{"compound": "triclinic MnSb2F12", "space_group": "P-1", "method": "r2SCAN+U+rVV10", "heat of formation [eV atom⁻¹]": -2.59}
{"compound": "Hg3Ga2I2", "space_group": "P2/m", "method": "r2SCAN+rVV10", "heat of formation [eV atom⁻¹]": -0.10}
{"compound": "Mg5Pd4Sn", "space_group": "P4/mmm", "method": "r²SCAN", "heat of formation [eV atom⁻¹]": -0.60}
{"compound": "hexagonal CaAgAl", "space_group": "P-6m2", "method": "r²SCAN", "heat of formation [eV atom⁻¹]": -0.29}
{"compound": "rhombohedral NaAgPb2I6", "space_group": "R3", "method": "r2SCAN+rVV10", "heat of formation [eV atom⁻¹]": -0.75}
{"compound": "orthorhombic Tl2CrSnF6", "space_group": "Pmmn", "method": "r2SCAN+U", "heat of formation [eV atom⁻¹]": -2.27}
{"compound": "ZrTi2Zn9", "space_group": "R-3m", "method": "r²SCAN", "heat of formation [eV atom⁻¹]": -0.24}
{"compound": "orthorhombic AgPd2(PO4)2", "space_group": "Fddd", "method": "r²SCAN", "heat of formation [eV atom⁻¹]": -1.47}
{"compound": "monoclinic Sr3Al2Ge2", "space_group": "C2/m", "method": "r²SCAN", "heat of formation [eV atom⁻¹]": -0.51}
{"compound": "orthorhombic Al2AmSe4", "space_group": "Cccm", "method": "r2SCAN+rVV10", "heat of formation [eV atom⁻¹]": -1.34}
{"compound": "tetragonal Sr2Cu3O2Se2", "space_group": "I4/mmm", "method": "r²SCAN", "heat of formation [eV atom⁻¹]": -1.48}
{"compound": "cubic CuPd2O4", "space_group": "Fd-3m", "method": "r2SCAN+U", "heat of formation [eV atom⁻¹]": -0.56}